{"formula": "ordered W0.5Mo0.5O3", "sg": "No. 74", "case": "pressurized to 4 GPa", "xc": "r2SCAN", "longest Mo–neighbour distance in the first coordination sphere [Å]": 1.887, "relative volume change [%]": -2.720}